* P-3m1 ZrTe2(0001) on Pmc21 AlInN2(110) [wurtzite (10-10)]: r2SCAN+rVV10 minimum distance across the interface d_min 2.69 Å, interface dipole potential step ΔV 0.0612 eV
* fcc platinum(100) on top of tetragonal bismuth oxyiodide (001): r2SCAN+rVV10 minimum distance across the interface d_min 2.74 Å, interface dipole potential step ΔV 1.19 eV
* Cmc21 MoP2(111) on R-3m Sb2Te3(0001): r2SCAN+rVV10 minimum distance across the interface d_min 2.90 Å, interface dipole potential step ΔV 0.399 eV
* fcc platinum(100) on top of tetragonal AgYTe2(001): r2SCAN+rVV10 minimum distance across the interface d_min 2.58 Å, interface dipole potential step ΔV 1.59 eV